Computed values

Crystal, System, Theory, Remark, Relative enthalpy at 298 K (vs. separated reactants) [kJ/mol]
intermediate complex in the gas-phase oxidative addition reaction of RhCl(CO)2 with GeH4 yielding RhH(GeH3)Cl(CO)2, "S = 0, new bonds formed and old bonds not yet broken", PW6B95-D3(BJ)//ωB97X-D3(BJ), not checked against measurements, -70.0
the reactant complex of the gas-phase protolysis ZrF4 + HN(CH3)2 → Zr(N(CH3)2)F3 + HF, singlet, ωB97M-V//ωB97X-D3(BJ), not checked against measurements, -111.4
reactant-complex minimum on the gas-phase potential energy surface for the oxidative addition CoCl2 + H2O → CoH(OH)Cl2, quartet spin state, ωB97M-V//ωB97X-D3(BJ), not checked against measurements, -76.1
the reactant complex of the gas-phase ligand exchange Mo(CH3)Cl3 + Al(CH3)3 → Mo(CH3)2Cl2 + Al(CH3)2Cl, triplet, PW6B95-D3(BJ)//ωB97X-D3(BJ), not checked against measurements, -36.8
reactant complex of the gas-phase ligand exchange Ti(CH3)2Cp2 + AlCl3 → Ti(CH3)2CpCl + AlCpCl2, in the singlet electronic state, PW6B95-D3(BJ)//ωB97X-D3(BJ), not checked against measurements, -96.9
reactant complex of the gas-phase ligand exchange TaH3Cp2 + Al(CH3)3 → TaH3(CH3)Cp + Al(CH3)2Cp, in the singlet electronic state, PW6B95-D3(BJ)//ωB97X-D3(BJ), not checked against measurements, -77.3
"reactant-side complex (gas-phase protolysis, BCl3 + (CH3)3CNH2 → BCl2NHC(CH3)3 + HCl)", in the singlet electronic state, PBE0-D3(BJ)//ωB97X-D3(BJ), not checked against measurements, -114.8
the reactant complex of the gas-phase protolysis TiF4 + CH3SH → Ti(CH3S)F3 + HF, singlet, PW6B95-D3(BJ)//ωB97X-D3(BJ), not checked against measurements, -36.5
intermediate of the gas-phase oxidative addition Rh(Me-amd)(CO) + H2S → RhH(Me-amd)(SH)(CO), "singlet, with both the old and the new bonds; Me-amd: N,N'-dimethylacetamidinate", ωB97M-V//ωB97X-D3(BJ), not checked against measurements, -96.6
pre-reactive complex in the gas-phase insertion reaction of SnCl2 with SiF2 to give Sn(SiClF2)Cl, in the singlet electronic state, PBE0-D3(BJ)//ωB97X-D3(BJ), not checked against measurements, -48.2
product complex of the gas-phase protolysis Hf(N(CH3)2)4 + (CH3)2NNH2 → Hf(CH3N(CH3)NH)(N(CH3)2)3 + HN(CH3)2, in the singlet electronic state, r²SCAN-D4//ωB97X-D3(BJ), not checked against measurements, -81.9
the product complex of the gas-phase ligand exchange Al(CH3)F2 + Al(CH3)3 → Al(CH3)2F + Al(CH3)2F, singlet, r²SCAN-D4//ωB97X-D3(BJ), not checked against measurements, -203.1
the reactant complex of the gas-phase ligand exchange Ru(C2H5)Cp(CO)2 + Al(CH3)3 → Ru(C2H5)(CH3)(CO)2 + Al(CH3)2Cp, singlet, r²SCAN-D4//ωB97X-D3(BJ), not checked against measurements, -27.4
TaI5···HN(CH3)2 reactant complex on the gas-phase protonolysis pathway to Ta(N(CH3)2)I4 + HI, in the singlet electronic state, ωB97M-V//ωB97X-D3(BJ), not checked against measurements, -115.0
product complex of the gas-phase silylation Co(Me-amd)2 + Si2H6 → Co(Me-amd)(SiH3) + SiH3N(C(CH3)(NCH3))(CH3), "quartet; Me-amd: N,N'-dimethylacetamidinate", PBE0-D3(BJ)//ωB97X-D3(BJ), not checked against measurements, -28.7
reactant adduct in the vapor-phase ligand-exchange step AlH(CH3)2 + BBr3 → AlH(CH3)Br + BBr2CH3, in the singlet electronic state, PBE0-D3(BJ)//ωB97X-D3(BJ), not checked against measurements, -138.0
"post-reactive complex for SiH2F2 + AlH3 → SiH3F + AlH2F (ligand exchange, gas phase)", in the singlet electronic state, r²SCAN-D4//ωB97X-D3(BJ), not checked against measurements, -93.4
reactant complex of the gas-phase oxidative addition Ir(EtCp) + HBr → IrH(EtCp)Br, spin triplet, PW6B95-D3(BJ)//ωB97X-D3(BJ), not checked against measurements; strong spin-orbit coupling is left out, -94.7
the reactant complex of the gas-phase protolysis GaF3 + CH3C(O)OH → Ga(CH3C(O)O)F2 + HF, singlet, PBE0-D3(BJ)//ωB97X-D3(BJ), not checked against measurements, -156.7
the reactant complex of the gas-phase protolysis HfF4 + PH3 → Hf(PH2)F3 + HF, singlet, PBE0-D3(BJ)//ωB97X-D3(BJ), not checked against measurements, -41.4
the reactant complex of the gas-phase reaction MoH2Cp2 + Si(OH)(CH3)(OSiH3)2 → MoH(OSi(CH3)(OSiH3)2)Cp2 + H2, singlet; second reactant: a molecular model of a silanol beside a methyl; surface modeled: a low-k organosilicate, r²SCAN-D4//ωB97X-D3(BJ), not checked against measurements, -45.4
pre-reaction complex of the gas-phase reaction MoO2Br2 + Si(NH2)4 → MoO2(NH2)Br + SiBr(NH2)3, singlet; second reactant: a molecular model of an amino group; surface modeled: silicon nitride, PBE0-D3(BJ)//ωB97X-D3(BJ), not checked against measurements, -104.4
product complex of the gas-phase protolysis Sb(N(CH3)2)3 + N2H4 → Sb(N(CH3)2)2(NH2NH) + HN(CH3)2, in the singlet electronic state, r²SCAN-D4//ωB97X-D3(BJ), not checked against measurements, -28.2
the reactant complex of the gas-phase oxidative addition NbHCp2 + SiH2Cl2 → NbH(SiH2Cl)Cp2Cl, triplet, r²SCAN-D4//ωB97X-D3(BJ), not checked against measurements, -15.6
NbBr5···CH3CH(CH3)OH reactant complex on the gas-phase protonolysis pathway to Nb(CH3CH(CH3)O)Br4 + HBr, in the singlet electronic state, PBE0-D3(BJ)//ωB97X-D3(BJ), not checked against measurements, -79.7
product-side complex in the gas-phase protolytic ligand exchange Mo(CH2CHCH2)4 + HI → Mo(CH2CHCH2)3I + CH3CHCH2, in the singlet electronic state, ωB97M-V//ωB97X-D3(BJ), not checked against measurements, -93.7
reactant adduct in the vapor-phase ligand-exchange step WOF4 + SiH2I2 → WOF3I + SiH2FI, in the singlet electronic state, ωB97M-V//ωB97X-D3(BJ), not checked against measurements, -26.4
an intermediate of the gas-phase silylation Ta(N(CH3)2)5 + SiH2Cl2 → Ta(N(CH3)2)4(SiHCl2) + HN(CH3)2, "singlet, whose only reacting bonds are the old Ta-N and the new H-N", PBE0-D3(BJ)//ωB97X-D3(BJ), not checked against measurements, 42.2
an intermediate of the gas-phase ligand exchange Ti(N(CH3)2)2Cl2 + SiH2Cl2 → Ti(N(CH3)2)Cl3 + SiH2ClN(CH3)2, "singlet, with both the old and the new bonds", r²SCAN-D4//ωB97X-D3(BJ), not checked against measurements, 5.2
intermediate of the gas-phase ligand exchange Ru(CH3)Cp(CO)2 + GeH4 → RuHCp(CO)2 + GeH3CH3, "spin singlet, Ru-C retained and Ru-H formed, other reacting bonds absent", r²SCAN-D4//ωB97X-D3(BJ), not checked against measurements, 159.4
reactant complex of the gas-phase insertion SiH(N(CH3)2)3 + GeH2 → CH3N(CH3)Si(GeH3)(N(CH3)2)N(CH3)CH3, in the singlet electronic state, r²SCAN-D4//ωB97X-D3(BJ), not checked against measurements, -106.9
the reactant complex of the gas-phase abstraction W(CH3)6 + OH → W(CH2)(CH3)5 + H2O, doublet, PBE0-D3(BJ)//ωB97X-D3(BJ), not checked against measurements, -7.5